At the ωB97M-V//r²SCAN+rVV10 level, the reaction Hf* + 4 F* + 2 H2(g) → Hf vacancy + HfH2F2(g) + 2 HF(g) at a top Hf atom (originally bonded to 6 F) on HfF4(100) (1.52 nm² cell) (remark: r2SCAN+rVV10 missed its lab check on which materials etch) shows an overall reaction energy per atom removed of 7.88 eV.
At the LAK on r²SCAN geometries level, an O atom (bonded to 2 Ga and 1 Zn at 1.85 to 1.92 Å) in amorphous InGaZnO4 of low density (5.24 g/cm³) (defect-free, quenched sample 7) (remark: such values missed their lab check; a learned potential made the glass) shows a quadrupole coupling C_Q of ¹⁷O of 4.32 MHz.
According to rev-vdW-DF2//r²SCAN+rVV10, the reaction Ga* + 3 F* + 3 CH3SH(g) → Ga vacancy + Ga(SCH3)3(g) + 3 HF(g) at a top Ga atom (originally bonded to 3 F and 2 O) on fluorinated β-Ga2O3 (010) surface with an F coverage of 11.6 nm⁻² (A = 1.37 nm² per surface cell) (remark: r2SCAN+rVV10 missed its lab check on which materials etch; the surface is metastable, as it has a lower form) has an overall reaction energy per atom removed of 3.47 eV.
At the RPBE//rev-vdW-DF2 level, the surface step N(CH3)2* + N2H4* → HN(CH3)2* + NH2NH* on the N/Ti-terminated (100) face of TiN (remark: a lower minimum lies just before the saddle; the top lies below the separated reactants or products) shows an activation barrier from the separately adsorbed reactants of -0.22 eV.
According to r²SCAN+rVV10, wz-Al0.75Sc0.25N:Ca,Ti with 8.33% Ca and 8.33% Ti as percentages of all cation sites (relaxed lattice parameters and positions (zero stress), one Al28Sc12Ti4Ca4N48 SQS, no configurational averaging) has a mean Born effective charge of Al (perpendicular to c) of 2.66 e, a mean Born effective charge of Al (along c) of 2.78 e, a mean Born effective charge of Ti (perpendicular to c) of 3.49 e, a mean Born effective charge of Ti (along c) of 3.82 e, a mean Born effective charge of Sc (perpendicular to c) of 3.06 e and a mean Born effective charge of Sc (along c) of 3.34 e.
At the r²SCAN+rVV10 level, N_Se in a puckered SnSe single layer without substrate (remark: not checked against measurements) shows a formation energy when neutral (from N2 gas and solid Se) of 2.42 eV.
At the PBEsol level, In at the Σ17 (410)[001] symmetric tilt grain boundary in fcc Cu (one solute atom per 0.79 nm²) (remark: only its sign in r2SCAN was checked against measurements) shows a Rice-Wang change in the work of separation per solute atom (negative if embrittling) (solute at its most stable site on either fracture surface) of -0.17 eV.
According to r²SCAN, an O atom (bonded to 2 In, 1 Ga and 1 Zn; 3.35 Å from the defect) at interstitial H (charge -1; as H on metal; nearest metals Zn at 1.7 Å, Zn at 1.8 Å, In at 2.4 Å, In at 3.2 Å and Ga at 3.2 Å) in amorphous In-Ga-Zn oxide (In:Ga:Zn = 4:2:3) (remark: such values missed their lab check; a learned potential made the glass; usually not the lowest form at this charge; includes a lasting rearrangement of the glass) has a quadrupole coupling C_Q of ¹⁷O of -3.71 MHz and a field-gradient asymmetry η of 0.24.
At the ωB97M-V/SMD//B3LYP-D4 with 12 explicit outer waters and a learned potential's vibrations level, the aqueous conversion of [Hf(C2H4NO2)(OH)3(H2O)2] (pentagonal bipyramidal, singlet, ligand bound by 1 O on N and 1 carbonyl O, protonated at amide N) to [Hf(C2H4NO2)(OH)3(H2O)] (octahedral, singlet, ligand bound by 1 O on N and 1 carbonyl O, protonated at amide N) (balanced by liquid water; ligand, in any protonation state: acetohydroxamate) (remark: not checked against measurements; unsure by about 10 kJ/mol) shows a standard Gibbs energy change at 25 °C of 9.0 kJ/mol.
According to r²SCAN, Ta substituting for Rh at the Σ5 (310)[001] symmetric tilt grain boundary in RhAl with the CsCl structure (A = 0.84 nm² per solute) (remark: not checked against measurements) has a segregation energy from a substitutional site in bulk RhAl (negative if bound) (most stable site) of -1.99 eV.
At the RPBE on rescaled rev-vdW-DF2 geometries level, Pd substituting for one Mo atom at a depth of 2.1 Å in Mo(110) (remark: the same calculation in rev-vdW-DF2 missed its lab check on pure metals) shows a substitution energy (Pd taken from solid Pd, Mo returned to solid Mo) of 0.90 eV and a segregation energy (from the like site 4.4 Å deep, negative if this site is favored) of 0.02 eV.
At the detailed balance with unit sticking on RPBE//rev-vdW-DF2 level, SiO adsorbed on Ru(10-15) (remark: the same calculation in rev-vdW-DF2 missed its lab check on binding energies) shows a log10 of the desorption rate constant in s⁻¹ (200 °C) of -19.9, a log10 of the desorption rate constant in s⁻¹ (300 °C) of -13.5 and a log10 of the desorption rate constant in s⁻¹ (400 °C) of -9.1.
According to ωB97M-V//r²SCAN+rVV10, the reaction BCl3(g) + H* → BCl2* + HCl(g) (exchange with a surface group; the two bonds swap partners) at a surface Ge atom on hydrogen-covered germanium (001) 2×1 surface (lateral cell area of 2.56 nm²) (remark: not checked against measurements) has an adsorption energy before reaction (negative if bound) of -0.25 eV, a reaction energy (from the separated reactants to the separated products) of 0.48 eV, a reaction energy (from the separated reactants to the adsorbed products, before desorption) of 0.27 eV and a desorption energy of the gaseous product of 0.21 eV.
According to HSE06 ΔSCF on r²SCAN+rVV10 geometries, a C atom (in C3H9Si; bonded to 3 H and Si; one of 3 alike) of the adsorbed product of the step O-H* + SiMe3Cl → O-SiMe3* + HCl on non-crystalline SiO2 carrying 4.1 OH per nm² of surface (adsorbate coverage of 0.69 per nm²) (remark: not checked against measurements; one small patch, and a learned potential made the glass; the surface is metastable, as it has a lower form; the product may have lower forms) has a core-level C 1s binding-energy shift (relative to C bonded to 3 H and Si in gaseous SiMe3Cl) of -0.37 eV.
At the PBEsol on HSE06 geometries level, an Al_Si-C_N pair in beta-Si3N4 (P63/m) (charge +1, spin 1/2, on the N site with 3 Si at a mean 1.73 Å, about C1 symmetry, nucleus: Al with 3 N at 1.78 to 1.79 Å and 1 C at 2.26 Å, part of the defect, 2.26 Å from the atom with the most spin) shows a quadrupole coupling eQVzz/h of ²⁷Al of 20.1 MHz and a net spin on the atom (in its Voronoi cell) of 0.057 electrons.
According to r²SCAN ΔSCF on r²SCAN+rVV10 geometries, an S atom (bonded to H and C, and to 2 Co of the surface) of intact adsorbed MeSH on bare Co(0001) (coverage 1.19 per nm²) (remark: its lab check passed, but had no case like this; at best metastable, as a reacted form is lower) has a core-level S 2p3/2 binding energy (from the Fermi level, calibrated to one measured line) of 163.98 eV.
According to HSE06, an Al_In center in bixbyite In2O3 (charge +1, spin 1/2, on the In site with 6 O at a mean 2.19 Å, about C2 symmetry, nucleus: Al with 6 O at 1.93 to 2.00 Å, part of the defect, 1.93 Å from the atom with the most spin) has a net spin on the atom (in its Voronoi cell) of -0.012 electrons, a net s spin on the atom (in its PAW sphere) of -0.004 electrons, a net p spin on the atom (in its PAW sphere) of -0.005 electrons and a net d spin on the atom (in its PAW sphere) of -0.002 electrons.
According to PBEsol ΔSCF on r²SCAN+rVV10 geometries, a C atom (bonded to 3 H and Si; one of 3 alike) of gaseous (diethylamino)trimethylsilane (SiMe3(NEt2)) (isolated gas-phase molecule) has a core-level C 1s binding energy (from the vacuum level, calibrated to one measured line) of 289.61 eV and a core-level C 1s binding-energy shift (relative to C bonded to 4 H in gaseous CH4) of -1.23 eV.
According to transition-state theory on rev-vdW-DF2//r²SCAN+rVV10, the reaction BuPO3H2 → PC4H10O3* + H* (BuPO3H2 = butylphosphonic acid) on amorphous HfO2 with 6.7 OH per nm² (1.19 nm² cell, gas at 10 Pa) (remark: this method missed its lab check on sticking probabilities; no saddle was found; one patch of a glass that a learned potential made; the product can fall back, so it assumes a further step that takes 1 s) has a log10 of the net rate per site in s⁻¹, ignoring competing reactions (150 °C) of 4.3, a log10 of the net rate per site in s⁻¹, ignoring competing reactions (250 °C) of 2.2, a log10 of the net rate per site in s⁻¹, ignoring competing reactions (350 °C) of -1.0 and a log10 of the net rate per site in s⁻¹, ignoring competing reactions (450 °C) of -3.3.
According to r²SCAN+rVV10, the etch step (*Ge)GeCl3 + *Ge-Cl → *Ge + *Ge + GeCl4(g) (GeCl4 leaving, with a neighbour's Cl; once the site has reacted with 2 Cl2) on Si0.5Ge0.5(100)-(2×1) with one Cl per dimer atom (bonded neighbors of one Ge in the initial state: Cl (2.24 Å), Si (2.38 Å), Si (2.38 Å), Si (2.43 Å), lateral cell area 1.22 nm²) (remark: this method missed its lab check on barriers; a lower path may exist; includes the strain of a crowded layer; one random arrangement of the alloy) has an activation barrier (from an intermediate) of 0.56 eV and a reverse barrier (from the adsorbed products) of 0.81 eV.
At the optB88-vdW//rev-vdW-DF2 level, adsorbed SiCl3F on the Ru/Si-terminated (110) surface of CsCl-type RuSi (remark: the same calculation in rev-vdW-DF2 missed its lab check on binding energies) shows a harmonic free energy of adsorption at 10 Pa (200 °C) of 0.71 eV, a harmonic free energy of adsorption at 10 Pa (300 °C) of 0.95 eV and a harmonic free energy of adsorption at 10 Pa (400 °C) of 1.18 eV.
According to r²SCAN+rVV10, AlH3(NMe3) adsorbed on Ir(111), with a quarter layer of O in fcc hollows (2×2) (molecular adsorbate, areal density 0.98 nm⁻²) (remark: not checked against measurements; at best metastable, as a reacted form is lower in r2SCAN+rVV10) has an adsorption energy (negative if bound) of -0.59 eV.
At the rev-vdW-DF2 level, an isolated Mo atom on pristine W2N(001) (tetragonal, prototype β-Mo2N) (remark: the same calculation in r2SCAN+rVV10 missed its lab check on metal adatoms; the surface is metastable, as it has a lower form; one such structure, met by chance) shows an adsorption energy from the free atom, once it has entered or rearranged the surface of -6.273 eV.
According to PBEsol on HSE06 geometries, Co on Si's site in 4H-SiC (P63mc) (4H polytype, charge 0, spin 1/2, on the hexagonal site of Si, about Cs symmetry, nucleus: Si with 4 C at 1.88 to 1.89 Å, 3.12 Å from the atom with the most spin, mean of 3 alike) (remark: may be spin-contaminated; the isotropic part lacks core polarization) has an isotropic ²⁹Si hyperfine coupling a of -20.3 MHz and an axial ²⁹Si hyperfine coupling b (A∥ = a + 2b) of -1.72 MHz.
According to r²SCAN-D4//ωB97X-D3(BJ), the gas-phase dissociation IrCp(CO)(PMe3) → Ir(CO)(PMe3) + Cp (remark: not checked against measurements) has a bond dissociation energy at 0 K of 3.91 eV.
At the ωB97M-V//ωB97X-D3(BJ) level, gaseous (CH3)2CHNCHN (remark: not checked against measurements) shows an adiabatic ionization energy (the cation is rearranged) of 6.30 eV.
At the LAK ΔSCF on r²SCAN geometries level, an In atom (with a share of the trapped electrons; neighbours O at 2.15, 2.23, 2.31, 2.48, 2.56 and 2.58 Å; nearest metal In at 2.87 Å; 3.04 Å from the defect) at interstitial H (charge -1; as a hydroxyl; nearest metals In at 2.7 Å, In at 2.7 Å, Ga at 2.9 Å, In at 3.0 Å and In at 3.0 Å) in a-In-Ga-O (cation ratio In:Ga = 1:1) (remark: not checked against measurements; a learned potential made the glass; metals trap two of the electrons, and in HSE06 such forms are almost never as stable as charge +1; without the cell's charged background, about 0.2 eV higher per unit of positive charge) shows a core-level In 3d binding-energy shift (relative to its element's mean in the defect-free film) of -0.36 eV.
According to B2GP-PLYP-D3(BJ)//ωB97X-D3(BJ), the dissociation of TaHF3 into TaF3 and H in the gas phase (remark: not checked against measurements) has a bond dissociation energy at 0 K of 2.52 eV.
According to PBEsol on r²SCAN+rVV10 geometries, a free-standing (010) film of 8 cation layers cut from polar orthorhombic (Pca21) Hf0.5Zr0.5O2 (polar axis c, Hf and Zr in alternate planes, with 2 × (O replaced by 2 F) on each face per 27 Å² cell) (remark: not checked against measurements) has a surface energy (mean of both faces, relative to the crystal and free HF and H2O at 0 K) of -0.98 J/m², an energy relative to the bulk monoclinic (P21/c) phase and free HF and H2O at 0 K of -147.7 meV per cation, an energy of the crystal that it was cut from relative to the bulk monoclinic (P21/c) phase of 55.2 meV per cation, an energy change from the bare film (per O replaced by 2 F, taking up HF and giving off H2O, negative if favorable) of -2.308 eV and a magnitude of the difference between its faces' vacuum levels of 0.00 eV.
At the optB88-vdW//r²SCAN+rVV10 level, tetrakis(dimethylamido)hafnium adsorbed on a full inhibitor layer of 2,2,6,6-tetramethyl-3,5-heptanedione (enol) (bound by Hthd → C11H19O2* + ½ H2; 1.3 per nm²) on W(110) (clean surface) (slab cell with a surface area of 1.48 nm²) (remark: not checked against measurements) shows a molecular adsorption energy (negative if bound) of -1.08 eV.
According to harmonic transition-state theory on rev-vdW-DF2, the surface step AlH3* + ScBr3* → AlH3Br* + ScBr2* on the Al/Sc-terminated (111) face of Al3Sc (remark: this method missed its lab check on barriers; the saddle is only one stage's, and another may be higher; DFT didn't follow the whole path) has a log10 of the forward rate constant in s⁻¹ (200 °C, per site at unit coverages) of 0.6, a log10 of the forward rate constant in s⁻¹ (300 °C, per site at unit coverages) of 2.8 and a log10 of the forward rate constant in s⁻¹ (400 °C, per site at unit coverages) of 4.5.
According to r²SCAN, wurtzite AlN with B on 4.17% of the cation sites ((0001) film at -1% biaxial strain, one quasi-random Al46B2N48 cell) (remark: not checked against measurements) has a lattice constant a of 3.055 Å and a lattice constant c of 4.973 Å.